First-principles data

- (110)-oriented K2NiO2 surface (space group No. 139), d_slab = 5.5 Å: r2SCAN+rVV10 surface energy γ 0.3 J m-2
- (100)-oriented ordered W0.75Mo0.25 surface (space group No. 139), d_slab = 11.1 Å: EAM (force field) surface energy γ 2.5 J m-2
- (001)-oriented HfPo surface (space group No. 225), d_slab = 5.9 Å: DFT (r2SCAN) surface energy γ -0.6 J m-2
- (001)-oriented Y2ZnSn surface (space group No. 11), d_slab = 7.9 Å: PET-OMat-S (machine-learned potential) surface energy γ 1.0 J m-2